| Crystal | Symmetry | System | Theory | Remark | Result | expt. |
|---|---|---|---|---|---|---|
| NbSnS4 (niobium tin sulfide) | C2/m | two-dimensional crystal, 2 layers | PBE+D3(BJ) | - | near-Fermi-level density of states (DOS, window half-width ≈ 0.2 eV) 0.440 states/eV per atom | - |
| ordered In0.5Ga0.5Se0.5Te0.5 | - | neutral missing In atom in a sheet, 36-atom cell, from the pure elements | DFT (PBEsol) | - | energy of formation 2.00 eV | - |
| GeSiN2O | P21 | (001) surface plane, 4.8 Å film | DFT (PBE) | - | electron affinity 3.99 eV | - |
| Mo-Fe-Al compound MoFeAl | I4mm | - | MACE-MPA-0 (machine-learned potential) | - | lowest ω_opt(Γ) (< 0 if imaginary) 145.2 cm⁻¹ | - |
| molybdenum mononitride | P63/mmc | - | DFT (PBEsol) | - | lattice constant a 2.831 Å; lattice parameter c 11.30 Å | - |
| cubic strontium titanium oxide | - | neutral O self-interstitial, 40-atom cell | DFT (PBEsol) | - | total spin moment m_s of the cell 2 μB; maximum local spin moment 0.705 μB | - |
| AgCuAs2S2 | Pmn21 | (100) surface plane, 7.8 Å film | PET-OMat-S (machine-learned potential) | - | E_surf 0.33 J/m² | - |
| yttrium monoaluminate | Imma | neutral antisite Al on the Y sublattice, 40-atom cell, from the pure elements | optB88-vdW | doubtful: it includes the strain energy of another functional's geometry | energy of formation 3.58 eV | - |
| C54 titanium disilicide | Fddd | (001) surface plane, 8.5 Å film | DFT (PBEsol) | - | average nearest-neighbor distance ⟨d_NN⟩ 2.500 Å; geometric slab thickness excluding atomic radii 6.390 Å; minimum atomic pair distance r_min 2.475 Å | - |
| Ru-Ni compound RuNi | R-3m | - | PET-OMat-S (machine-learned potential) | - | formation energy from the elements 0.17 eV/atom | - |
| ordered Mg0.75Cd0.25 | Pm-3m | (111) surface plane, 12.5 Å film | r2SCAN meta-GGA | - | workfunction 3.96 eV | - |
| ordered CdS0.5Se0.5 | R-3m | Cl on the S site, 1 in 7 | PET-OMAD-S+D3(BJ) (machine-learned potential) | - | ΔE_sub -0.51 eV | - |
| HfSnSe4 (hafnium tin selenide) | C2/m | - | PBE+D3(BJ) | - | near-Fermi-level density of states (DOS, window half-width ≈ 0.2 eV) 0.229 states/eV per atom | - |
| aluminium arsenide | - | neutral antisite As on the Al sublattice, 32-atom cell, As-rich | SevenNet-0+D3(BJ) (machine-learned potential) | - | energy of formation 0.76 eV | - |
| GeC3Si16 | P1 | - | SevenNet-l3i5 (machine-learned potential) | - | G_Hill 44.10 GPa; VRH Young's modulus 115.3 GPa; frequency of the highest optical mode at Γ in the computed cell 662.6 cm⁻¹; energy of mixing ΔE_mix (reference states: GeSi4 and CSi4, both in space group Cm) 50.45 meV/atom; Poisson's ratio ν_H in the Hill approximation 0.308; calculated Vickers hardness (empirical relation) 6.659 GPa | - |
| molybdenum monophosphide | P-6m2 | - | DFT (PBEsol) | - | lattice constant a 3.210 Å; lattice parameter c 3.173 Å; calculated density 7.441 g cm⁻³; average nearest-neighbor distance ⟨d_NN⟩ 2.440 Å; minimum atomic pair distance r_min 2.440 Å | a = 3.23, c = 3.2 Å (WC type), density 7.34 g/cm³ |
| ordered Cs0.25K0.75Cl0.5I0.5 | I4/mmm | - | DFT (PBEsol) | - | G_Hill 6.61 GPa; VRH Young's modulus 17.03 GPa; frequency of the highest optical mode at Γ in the computed cell 149.2 cm⁻¹; Poisson's ratio ν_H in the Hill approximation 0.288; v_L (polycrystal) 2.745 km/s; aggregate shear-wave velocity V_S 1.499 km/s | - |
| ordered Ge0.5Sn0.5O2 | Pmn21 | - | DFT (PBEsol) | - | atomic volume 10.8 A^3/atom | - |
| NbW | P21/m | (001) surface, 15.9 Å film | PET-MAD-S 1.6 (machine-learned potential) | - | E_surf 2.86 J/m² | - |
| ordered Mo0.75W0.25SSe | R3m | two-dimensional crystal, 2 layers | r2SCAN meta-GGA | doubtful | valence band maximum below the vacuum level 4.67 eV | - |
| WTi3C4 (tungsten titanium carbide) | R-3m | - | r2SCAN meta-GGA | - | lattice constant a 3.058 Å; lattice parameter c 30.12 Å | - |
| Ti3SiO8 | P-4m2 | H on the O site (next to 2 Ti), 1 in 16 | DFT (PBEsol) | - | total spin moment m_s of the cell 1 μB; maximum local spin moment 0.274 μB | - |
| titanium(IV) oxide | Pnma | (001) surface plane, 18.0 Å film | DFT (PBEsol) | - | electron affinity 3.97 eV | TiO2 (phase not stated): electron affinity 4.1 eV (from conduction band minimum versus vacuum) |
| GeSi4C | Imm2 | neutral interstitial H atom, 30-atom cell | DFT-LDA | - | maximum change in position of a host atom 0.923 Å | - |